{"formula": "CdI2", "sg": "P-3m1", "case": "atomically thin sheet, 1L", "xc": "HSE03", "VBM depth below vacuum [eV]": 6.89}
{"formula": "(100) B3N2P surface", "sg": "I-4m2", "case": "8.3 Å thick film", "xc": "HISS", "VBM depth below vacuum [eV]": 5.44}
{"formula": "CdAs2", "sg": "P41212", "case": "(001) surface, 5.1 Å film", "xc": "LDA", "VBM depth below vacuum [eV]": 4.91}
{"formula": "PtOF2", "case": "Cl substituting for F (2-fold site) in a sheet, 1 in 16", "xc": "HSE06", "remark": "doubtful", "VBM depth below vacuum [eV]": 9.66}
{"formula": "HgBr2", "sg": "P-3m1", "case": "atomically thin sheet, number of layers: 4", "xc": "HSE06+D3", "VBM depth below vacuum [eV]": 7.72}
{"formula": "(10-10) K2AgVCl6 surface", "sg": "P-3m1", "case": "11.9 Å thick film", "xc": "r²SCAN", "VBM depth below vacuum [eV]": 5.31}
{"formula": "(010) RbInP surface", "sg": "C2/m", "case": "10.4 Å thick film", "xc": "WC", "VBM depth below vacuum [eV]": 2.67}
{"formula": "(100) BaAl2S4 surface", "sg": "I422", "case": "7.7 Å thick film", "xc": "HSEsol+SOC", "VBM depth below vacuum [eV]": 7.02}
{"formula": "GaAlSeS", "sg": "P3m1", "case": "sheet, 2 layers", "xc": "r2SCAN+D3(BJ)", "remark": "doubtful", "VBM depth below vacuum [eV]": 5.10}
{"formula": "(10-10) Ga2AlAs3 surface", "sg": "P31m", "case": "12.0 Å thick film", "xc": "GAM", "VBM depth below vacuum [eV]": 5.04}
{"formula": "VPO5", "case": "neutral vanadium on the phosphorus site in a sheet, calculated in a cell of 28 atoms", "xc": "MGGAC", "VBM depth below vacuum [eV]": 8.40}
{"formula": "WSSe", "sg": "Pnnm", "case": "atomically thin sheet, 1L", "xc": "LDA", "VBM depth below vacuum [eV]": 5.72}
{"formula": "(11-20) KPtO6I surface", "sg": "P312", "case": "10.4 Å thick film", "xc": "HSE06", "VBM depth below vacuum [eV]": 7.23}
{"formula": "AgCrP2S6", "sg": "P2/c", "case": "atomically thin sheet, 1L", "xc": "r²SCAN", "remark": "not the ground state", "VBM depth below vacuum [eV]": 6.27}
{"formula": "HgPtCl6", "sg": "C2/m", "case": "atomically thin sheet, number of layers: 2", "xc": "rVV10", "VBM depth below vacuum [eV]": 6.87}
{"formula": "(010) beta-AgGaO2 surface", "case": "10.6 Å thick film", "xc": "PBEsol", "VBM depth below vacuum [eV]": 6.44}
{"formula": "(010) ordered Hg0.4Zn0.6Te surface", "sg": "Cm", "case": "6.6 Å thick film", "xc": "PBEsol", "VBM depth below vacuum [eV]": 5.09}
{"formula": "(100) NbVO5 surface", "sg": "P4/nmm", "case": "16.9 Å thick film", "xc": "optPBE-vdW", "VBM depth below vacuum [eV]": 7.58}
{"formula": "(100) Na2TlNbO4 surface", "sg": "I-42m", "case": "14.7 Å thick film", "xc": "HSE06", "VBM depth below vacuum [eV]": 6.82}
{"formula": "(010) Rb2LiVS4 surface", "sg": "Fddd", "case": "6.5 Å thick film", "xc": "LDA", "VBM depth below vacuum [eV]": 4.91}
{"formula": "(11-20) ordered Cd0.6Zn0.4S0.4Te0.6 surface", "sg": "R3m", "case": "6.4 Å thick film", "xc": "r²SCAN", "VBM depth below vacuum [eV]": 5.71}
{"formula": "(110) Cd2Mn3O8 surface", "sg": "C2/m", "case": "15.1 Å thick film", "xc": "HSE06", "remark": "not the ground state", "VBM depth below vacuum [eV]": 6.91}
{"formula": "(110) NaCaP surface", "sg": "F-43m", "case": "19.0 Å thick film", "xc": "TASK", "VBM depth below vacuum [eV]": 3.70}
{"formula": "(010) Cs2SiH2F4 surface", "sg": "C2/m", "case": "11.8 Å thick film", "xc": "optB88-vdW", "VBM depth below vacuum [eV]": 5.92}
{"formula": "(11-20) ordered Hg0.25Zn0.75S0.25Te0.75 surface", "sg": "P3m1", "case": "4.2 Å thick film", "xc": "HSE12s", "VBM depth below vacuum [eV]": 6.17}
{"formula": "ZnS2C2O6F6", "sg": "R-3", "case": "atomically thin sheet, 1L", "xc": "LDA", "VBM depth below vacuum [eV]": 7.98}
{"formula": "Na4InBr5", "case": "thin (100)-oriented layer, thickness ≈ 14 Å, indexed as {310} in the underlying cubic cell, K substituted for the outermost Na", "xc": "HSE06", "VBM depth below vacuum [eV]": 3.96}
{"formula": "PbSn5Se6", "sg": "C2/m", "case": "(010) surface, 12.7 Å film", "xc": "r²SCAN", "VBM depth below vacuum [eV]": 4.76}
{"formula": "(010) Sr2GeNAs surface", "sg": "P2_1/m", "case": "3.9 Å thick film", "xc": "mBEEF", "VBM depth below vacuum [eV]": 3.81}
{"formula": "(111) Na2PdH6 surface", "sg": "Fm-3m", "case": "8.3 Å thick film", "xc": "r²SCAN", "VBM depth below vacuum [eV]": 5.96}
{"formula": "(11-20) ordered GeSe0.5Te0.5 surface", "sg": "R3m", "case": "6.1 Å thick film", "xc": "LDA", "VBM depth below vacuum [eV]": 5.19}
{"formula": "(110) gamma-CuI surface", "case": "10.5 Å thick film", "measured": "CuI (F-43m): ionisation energy 5.2 eV", "xc": "HSE06", "VBM depth below vacuum [eV]": 5.60}